DFT results

Compound	Symmetry	Theory	Occupation n_3d per Ni atom	Centre of gravity of the occupied Ni 3d states with respect to the Fermi energy [eV]	Occupation n_5d per Pt atom	Centre of gravity of the occupied Pt 5d states with respect to the Fermi energy [eV]	Occupation n_4s per Ge atom	Centre of gravity of the occupied Ge 4s states with respect to the Fermi energy [eV]
nickel platinum germanide (Ni2PtGe4)	R-3m	r2SCAN	8.9	-2.55	8.9	-4.05	1.5	-8.99